Computed values

## pristine TiN(100) surface, etch step *NH2 + *NH → *N + NH3(g) (NH3 forming from NH2 and a neighbouring NH; once the site has reacted with 3 HF), 1.16 nm² surface cell
rev-vdW-DF2//r2SCAN+rVV10 results
remark: not checked against measurements; other bonds change too; the initial surface may have a lower form; the reference surface relaxed to a lower form
E_rxn to the separated products, best site found: 0.45 eV

## Cl elimination from adsorbed AlCl₃ to adsorbed AlCl₂ on Al-terminated RuAl(100) already carrying 5.6 Cl/nm², surface cell area 1.07 nm²
r2SCAN+rVV10//rev-vdW-DF2 results
remark: the same calculation in rev-vdW-DF2 missed its lab check on clean surfaces' barriers; the saddle has no imaginary mode on a rigid slab; the search may have missed a lower arrangement of the layer; the clean surface's value is doubtful
TS energy shift, covered minus clean surface, gas-referenced: 0.35 eV

## gas-phase dissociative ionization e⁻ + SeMe(NHtBu) → Se(NHtBu)⁺ + CH3 + 2 e⁻
ωB97M-V//ωB97X-D3(BJ) results
remark: not checked against measurements
thermochemical threshold E_th(0 K): 10.04 eV

## amine-functionalized monoclinic HfO₂(001) bearing 3.8 bridging NH₂ and 3.8 bridging OH groups per square nanometer, surface Hf atom (bonded to 5 O and N, and to O of the adsorbate; 1.2 Å below the adsorbate-free surface's top heavy atom; one of 2 alike) beside reacted HCOOH (split into CHO2 (on Hf) and H (on N)), at a coverage of 0.95/nm²
HSE06 ΔSCF on r2SCAN+rVV10 geometries results
remark: its lab check passed, but had no case like this; the surface is metastable, as it has a lower form; other products may be lower; less sure for a transition metal in a compound
Hf 4f7/2 binding energy shift relative to the substrate peak: -0.01 eV

## bare amorphous InGaZnO4, band of the Ga-C stretch of CH3 bonded to Ga (one mode per cell) at the reacting site after the step AlMe2* → AlMe* + Me* (earlier: AlMe3 monomer dissociates at its bond to Me), 1.2 nm² cell
DFT (PBEsol) results
remark: one small patch, and a learned potential made the glass; the product may have lower forms
average length of the stretching bonds: 1.930 Å

## β-phase Si₃N₄ (0001) surface with areal densities of 6.0 NH₂/nm² and 6.0 NH/nm², band of the N-H stretch of weakly hydrogen-bonded NH bonded to two Si (one mode per cell) at the reacting site after the step N-H* + SiHCl3 → N-SiHCl2* + HCl, cell area 1.5 nm²
rev-vdW-DF2 results
remark: such values missed their lab check in r2SCAN+rVV10; the product may have lower forms
ν̃_harm: 3360 cm^-1

## Si adatom on PdSi(001) (MnP prototype, Si-terminated), bulk-terminated, minimum-surface-energy termination
DFT (r2SCAN) results
remark: not checked against measurements; its lowest form is Si vacancy plus 2 × Si adatom; a lower form of the defect may exist; may depend on the cell's size; may not be converged with the cell's size; this ideal face wouldn't be stable in equilibrium
ΔE_f^eff vs. stoichiometric bulk at 300 °C: -2.23 eV

## ordered Hf₀.₅Zr₀.₅O₂ (space group Pc, #7), (Vac_O + Ga_Hf) complex, polar orthorhombic phase, Hf and Zr in alternate (001) planes, charge +2, spin 1/2, on the O site with 2 Hf and 1 Zr at a mean 2.11 Å, about C1 symmetry, nucleus: O with 2 Hf at 2.01 to 2.21 Å and 1 Zr at 2.15 Å, 2.7 Å from the atom with the most spin
r2SCAN on HSE06 geometries results
¹⁷O quadrupolar coupling constant C_Q: 1.63 MHz
N↑ − N↓ in the atom's Voronoi cell: 0.050 electrons

## reaction Co(acac)3* → Co(CH3C(O)CHC(CH2)O)(acac)2* + H* on Co/Si-terminated CoSi(100) precovered with 20.5 Co per nm², 1.56 nm² cell, acac: acetylacetonate
rev-vdW-DF2 results
breaking C-H bond distance at the TS: 1.48 Å
rigid-slab imaginary frequency at the first-order saddle point, given as a positive number: 792 cm^-1
Bader charge on the adsorbate in the transition state (net): -1.42 e
zero-point vibrational energy correction to the forward reaction barrier: -0.10 eV

## O-transfer channel of the gas-phase RhCl(PF₃)₂ + N₂O reaction leading to RhOCl(PF₃)₂ + N₂
ωB97X-D3(BJ) results
Hirshfeld charge of Rh in the first reactant: 0.13 e
d(N–O) of the reacting bond in the second reactant: 1.18 Å
N–O Mayer bond order in the second reactant (reacting bond): 1.74
q(N) (Hirshfeld, reacting atom of reactant 2): 0.22 e

## [TaO(C₂H₄NO₂)₂(OH)₂]- (solvent: water), pentagonal bipyramidal, singlet, ligand bound by 2 amine N and 2 carboxyl O; ligand, in any protonation state: glycinate
ωB97M-V/SMD//B3LYP-D4 with 12 explicit outer waters results
Σq_IAO(outer H2O): -0.45 e

## HfB₂ (space group P6/mmm, #191), Bi_Hf center
RPBE on r2SCAN geometries results
remark: not checked against measurements; may not be converged with the cell's size
defect formation energy of dissolved Bi, chemical potentials fixed by bulk Bi and bulk Hf: 8.48 eV

## Mo3Si (space group Pm-3n), Ar trapped at a vacancy of Si, Ar next to 12 Mo
r2SCAN+rVV10 on rescaled r2SCAN geometries results
remark: not checked against measurements; the small cell strains the interstitial, raising its energy
binding energy of interstitial argon to the vacancy excluding ZPE (positive for attraction): 6.88 eV
E_b(Ar–vacancy) for interstitial Ar (positive = bound, incl. r²SCAN ZPE): 6.93 eV

## rutile GeO₂ (space group P4₂/mnm, #136), Tc_Ge center, total magnetic moment 2 μB for q = +1 and 3 μB for q = 0
DFT (r2SCAN) results
remark: such barriers missed their lab check, and real ones can be far lower
classical e⁻ capture barrier (CCD curve crossing, q_initial = +1): 0.30 eV
Marcus-theory energy barrier to electron capture, initial charge +1: 0.34 eV
classical activation energy for hole capture at charge 0, from the CC diagram: 0.00 eV
Marcus-theory energy barrier to hole capture, initial charge 0: 0.00 eV

## TaAs (space group I4₁md, #109), isolated 2.93 nm thick (001) slab, 20-atomic-layer slab, asymmetrically terminated with tantalum on top, at 300 K, conduction along the high-conductance in-plane <100> axis
PBEsol on rescaled r2SCAN geometries results
remark: not checked against measurements
ballistic conductance normalised to width: 9.32 G₀/nm
ballistic electrical conductance divided by cross-section area: 0.248 ×10¹⁵ S/m²
ratio of ballistic conductance per cross-sectional area to that of the bulk: 6.12
fraction of bulk conductivity at the same constant scattering time: 4.37
majority-spin ballistic conductance fraction G_maj/(G_maj + G_min): 52 %

## amorphous SiO2 with 1.4 free OH per nm², reaction Si(OiPr)* + iPrOH(g) → Si(OiPr)2* + H* (on O) at a top Si atom (originally bonded to 4 O), 1.45 nm² cell
r2SCAN+rVV10 results
remark: not checked against measurements; a state may be metastable; another Si also takes a fifth neighbour, which the equation doesn't show; one patch of a glass that a learned potential made; the site is in a strained three-membered ring; the surface is metastable, as it has a lower form
reaction energy of the ligand uptake step: -0.86 eV